Simulation summary

D023 MnPd3 (space group I4/mmm), dilute Al solute | r2SCAN meta-GGA (remark: it replaces Mn) | dissolution energy at saturation 0.15 eV | volume change ΔV -1.4 Å³ per solute atom
SnGe3 (space group P-4m2), dilute As solute | r2SCAN meta-GGA (remark: it replaces Ge) | dissolution energy at saturation 0.43 eV | volume change ΔV 7.7 Å³ per solute atom
Sc3PtSi3 (space group No. 62), dilute-limit As incorporation | r2SCAN meta-GGA (remark: it replaces Si) | dissolution energy at saturation 0.92 eV | volume change ΔV 1.5 Å³ per solute atom
B2 FeCo, dilute-limit Zr incorporation | r2SCAN meta-GGA (remark: it replaces Fe) | dissolution energy at saturation 1.07 eV | volume change ΔV 9.9 Å³ per solute atom | impurity moment μ_imp -0.3 Bohr magnetons
HfCoSi (space group No. 62), dilute-limit Cu incorporation | r2SCAN meta-GGA (remark: it replaces Co) | dissolution energy at saturation 0.15 eV | volume change ΔV 1.9 Å³ per solute atom
B35 CoSn, dilute-limit In incorporation | r2SCAN meta-GGA (remark: it replaces Sn) | dissolution energy at saturation -0.23 eV | volume change ΔV 1.0 Å³ per solute atom
L12 TiAl3 (space group Pm-3m), dilute Ge solute | r2SCAN meta-GGA (remark: it replaces Al) | dissolution energy at saturation 0.62 eV | volume change ΔV 0.0 Å³ per solute atom
ε-Cu3Sn (space group Pmmn), dilute Sc solute | r2SCAN meta-GGA (remark: it replaces Sn) | dissolution energy at saturation 1.14 eV | volume change ΔV -0.3 Å³ per solute atom